Simulation summary

| compound | system | method | remark | C_Q (e²qQ/h) of ¹⁷O [MHz] |
|---|---|---|---|---|
| amorphous InGaZnO4 | O atom (bonded to 1 In and 2 Ga; 2.32 Å from the defect) at interstitial H (charge +1; as a hydroxyl; nearest metals Ga at 2.4 Å, Zn at 2.5 Å, Zn at 2.7 Å, Zn at 2.8 Å and Ga at 3.0 Å) | LAK on r²SCAN geometries | such values missed their lab check; a learned potential made the glass | 5.00 |